Crystal & Space group & Functional & Result \\
\hline
PuRh$_{2}$Au & P4/mmm & r²SCAN & states at the Fermi level 0.83 per eV per atom \\
Sr$_{3}$GeS$_{4}$ & Pmn2$_{1}$ & r2SCAN+rVV10 & energy above hull 56 meV/atom; cohesive energy 4.69 eV/atom; density 3.65 g/cm³ \\
Hf$_{2}$Rh$_{5}$Al & Pbam & r²SCAN & states at the Fermi level per eV per atom of its element (Hf 5d) 0.21; states at the Fermi level per eV per atom of its element (Rh 4d) 0.64; states at the Fermi level per eV per atom of its element (Al 3p) 0.21 \\
Cu$_{2}$AgAu$_{2}$ & P4/mbm & r²SCAN & absorption of a small sphere in water (400 to 700 nm) 24 μm²/μm³; absorption of a small sphere in water (700 to 1350 nm) 3.0 μm²/μm³ \\
C$_{5}$H$_{5}$ClCuN$_{2}$O$_{3}$ & C2/c & HSE06 & sizes of the largest moments within atomic spheres (Cu) 0.72 μB \\
Ca$_{3}$La$_{2}$Sb$_{3}$O$_{14}$ & C2/m & r²SCAN & elastic constant (C46) 9.2 GPa \\
Li$_{3}$Cu$_{2}$Br$_{6}$ & R-3m & HSE06 & sizes of the largest moments within atomic spheres (Cu) 0.27 μB; sizes of the largest moments within atomic spheres (Br) 0.14 μB \\
C$_{3}$H$_{14}$N$_{2}$O$_{11}$S$_{2}$U & P2/c & r2SCAN+rVV10 & hole mass (along c) 4.0 m_e; hole mass (along b) 9.2 m_e \\